Calculated properties

compound  space group  system  functional  remark  result
fluorite-type PtIn2  -  Cr_In center, 1 in 16  PBEsol  doubtful: a missing or small moment may come from starting with too little spin, or none  ΔE_sub 2.59 eV
VNi2Ga  I4/mmm  (100) surface, 5.9 Å film  HSEsol  doubtful: it includes the strain energy of another functional's geometry  surface energy 2.37 J/m2
NaBa2Ta3O9  P-3m1, #164  neutral B_i center, 30-atom cell  HSE06  -  density of states within about 0.4 eV of the Fermi energy 0.152 states/eV per atom
Pt3Pd3GeSi2  P3, #143  neutral V_Pt center, 27-atom cell  r2SCAN  -  density of states within about 0.4 eV of the Fermi energy 0.231 states/eV per atom
Mn6Ge2P  P-62m  (10-10) surface, 5.5 Å film  HSE06  -  magnetic moment per atom 2.57 μB/atom
TaNb9(110) surface  P4/mmm, #123  9.2 Å film  HSE12s  -  calculated band gap Eg 0.00 eV
InAl3P4(010) surface  Cm, #8  5.9 Å film  r2SCAN+D4  -  surface energy 1.01 J/m2
RhCo2Ni3Al6  P4mm  Ge substituting for Al (site 4 of 6), 1 in 24  r2SCAN  doubtful  total magnetic moment per cell 4.559 Bohr magnetons
La2Zn4SnGe3  P-4m2, #115  neutral V_Zn center (site 3 of 3), 30-atom cell, from the pure elements  optPBE-vdW  doubtful: it includes the strain energy of another functional's geometry  defect formation enthalpy ΔHf -0.78 eV
Y2AuZn  Fm-3m, #225  -  PET-MAD-S 1.6 (machine-learned potential)  -  mean atomic volume 22.8 Å³ per atom
RbAgAu2Se2  C2/m, #12  -  HSE06  -  heat of formation -0.54 eV atom⁻¹
B2 nickel monoaluminide  Pm-3m, #221  vanadium incorporated on the Ni sublattice, 1 in 16  HSE06  -  ΔE_sub 1.90 eV